First-principles data

KFe2P2 (space group I4/mmm, No. 139) by r2SCAN -> theoretical density 3.61 g/cm³, E_coh 3.88 eV/atom, electronic DOS g(E_F) 0.442 per eV per atom
CsCl-type MgRh (space group Pm-3m, No. 221) by PBE -> theoretical density 6.94 g/cm³, energy relative to competing phases -75 meV/atom, E_coh 4.05 eV/atom, electronic DOS g(E_F) 0.56 per eV per atom
CsKSe (space group Imma, No. 74) by PBE -> theoretical density 2.25 g/cm³, energy relative to competing phases 101 meV/atom, E_coh 2.40 eV/atom
Na3SbTe4 (space group P-43m, No. 215) by PBE -> theoretical density 2.54 g/cm³, energy relative to competing phases 104 meV/atom, E_coh 2.44 eV/atom